polar orthorhombic (Pca21) Hf0.5Zr0.5O2 with Al on 9.38% of the cation sites and V on 9.38% of the cation sites, stress-free, one quasi-random Hf13Zr13Al3V3O64 cell by r²SCAN+rVV10 -> mean Al charge state from Bader partitioning, positive for electron loss 2.59 e, mean Hf charge state from Bader partitioning, positive for electron loss 2.73 e, mean Zr charge state from Bader partitioning, positive for electron loss 2.69 e, mean V charge state from Bader partitioning, positive for electron loss 2.36 e, mean O charge state from Bader partitioning, positive for electron loss -1.33 e
4H-SiC, sulfur–vacancy complex (S(C)–V(C)), 4H polytype, 0 charge state, C site with 4 Si neighbors at 1.88–1.90 Å by r²SCAN (remark: such values missed their lab check) -> initial-state C 1s BE shift vs. pristine bulk (one atom at 3.0 Å from the defect center, lower-valued of 2 distinct environments there) -0.19 eV, C 1s BE(defective) − BE(pristine), initial state only, single atom, higher-valued of 2 kinds of site at 3.0 Å from the defect centre -0.13 eV, C 1s E_B(defective) − E_B(pristine), initial state only, single atom, 3rd highest value of 3 kinds of site at 3.1 Å from the defect centre -0.13 eV, initial-state ΔE_B(C 1s) w.r.t. perfect crystal (one atom at r = 3.1 Å from defect center, 2nd highest value of 3 site types at this r) 0.08 eV, C 1s E_B(defective) − E_B(pristine), initial state only, 4-atom average for the highest-valued of 3 kinds of site at 3.1 Å from the defect centre 0.26 eV, average initial-state C 1s core-level shift (CLS, binding-energy scale) from pristine bulk for 2 atoms in the shell 3.2 Å from the defect center, lower in value of the shell's 2 environments 0.26 eV